At the LAK on r²SCAN geometries level, an O atom (bonded to 2 Ga and 1 Zn; 2.81 Å from the defect) at an O vacancy (charge 0; the missing O was bonded to 1 Ga and 2 Zn; nearest metals Zn at 1.4 Å, Zn at 1.6 Å, Ga at 1.6 Å, Zn at 3.5 Å and Ga at 3.6 Å) in low-density amorphous InGaZnO$_4$ (5.24 g/cm³) (remark: such values missed their lab check; a learned potential made the glass) shows a ¹⁷O quadrupole coupling constant (C_Q) of 4.75 MHz.